Calculations on Mg incorporated on the Ni sublattice (Mg_Ni) in NiRhF6 (space group R-3) (sublattice concentration 1/4) with HSE (remark: doubtful: it includes the strain energy of another functional's geometry) yield a substitutional energy of -3.8 eV. Calculations on Cd3HgZn6S10 (space group Pm) with Stillinger-Weber (force field) yield a polycrystalline transverse sound velocity of 2.668 km/s and a θ_D from elastic constants of 318.8 K. With GGA-PBEsol, we obtain for a slab model of the (110) surface of Pd2AuZn (roughly 9 Å in thickness, outermost Au sites occupied by Mg) (remark: doubtful) a WF of 4.2 eV. Calculations on a (10-10)-oriented surface of Pb2SnS2Te (space group P-3m1) (11.1 Å thick layer) with HSE (remark: doubtful: the cell's symmetry or starting geometry may have kept it from a lower structure) yield an IP of 5.1 eV. Calculations on a (101) film of Nb2Cu (about 8 Å thick) with HSE yield a computed energy band gap of 0.0 eV. Calculations on a neutral Se vacancy (V_Se) in CsRbTeSe (space group P3m1) (calculated in a cell of 36 atoms) with GGA-PBEsol yield an average nearest-neighbor outward relaxation at the defect site of -1.340 angstrom and a maximum displacement of a host atom from its unrelaxed position of 1.340 angstrom. With r²SCAN, we obtain for the (110) surface of WRh4Pt4 (space group I4/mmm) (11.5 Å film) a γ_surf of 2.2 J/m^2. Calculations on Hg incorporated on the Al sublattice (Hg_Al) in MgZnGaAl2 (space group I4mm) (sublattice concentration 1/10) with r²SCAN yield a substitutional energy of 0.5 eV. With GGA-PBEsol, we obtain for AlB2P2As (space group C2) a hole effective mass m_h* harmonically averaged over directions of 0.267 m_0, a Hill shear modulus of 87.34 GPa, an aggregate Young's modulus Y (VRH) of 211.5 GPa, a polycrystalline Poisson's ratio ν (Hill average) of 0.211 and a Vickers hardness (empirical model) of 13.19 GPa. Calculations on a (010)-oriented surface of Mg2FeGa3 (space group Cmcm) (8.5 Å thick layer) with optPBE-vdW yield an electronic density of states near the Fermi level (within about 0.2 eV) of 0.587 states/eV per atom and a largest on-site spin moment of 2.168 μB. Calculations on Sr2Ni2SnGe3 (space group Cm) with GGA-PBEsol yield an atomic volume of 20 A^3/atom. With r2SCAN+SOC, we obtain for Ag2HgGeS2Se2 (space group Fmm2) (remark: doubtful: it includes the strain energy of another functional's geometry) a formation enthalpy of -0.3 eV/atom. Calculations on Pt incorporated on the Cu sublattice (Pt_Cu) in ScCuGa2 (space group Cmcm) (sublattice concentration 1/8) with GGA-PBEsol yield an electronic density of states near the Fermi level (within about 0.4 eV) of 0.387 states/eV per atom. Calculations on the (100) surface of In3Al2PAs4 (space group Imm2) (6.2 Å film) with r²SCAN yield a γ_surf of 0.7 J/m^2. Calculations on Sr4TiRuO8 (space group Cmmm) with GGA-PBEsol (remark: doubtful: two programs disagree under PBEsol) yield a largest on-site spin moment of 1.009 μB. Calculations on the (10-10) surface of Co7Ni2 (space group P-31m) (11.0 Å film) with r²SCAN yield an average nearest-neighbor distance of 2.394 angstrom, a film thickness (nucleus to nucleus) of 9.708 angstrom and a minimum interatomic distance of 2.336 angstrom.